Calculated properties

We ran DD-PBE0 on HSE06 geometries on In on Hf's site next to Nb on Hf's site in monoclinic HfO2 (P21/c) (charge +1, spin 1/2, about C1 symmetry, nucleus: O with 2 Hf at 2.03 to 2.09 Å and 1 In at 2.09 Å, 2.81 Å from the atom with the most spin) and found that its ¹⁷O hyperfine coupling (A_xx + A_yy + A_zz)/3 is -3.31 MHz, its A_dip(¹⁷O) (A∥ = A_iso + 2A_dip) is -4.23 MHz, its e²qQ/h for ¹⁷O is -1.97 MHz and its Voronoi spin population of the atom is 0.022 electrons.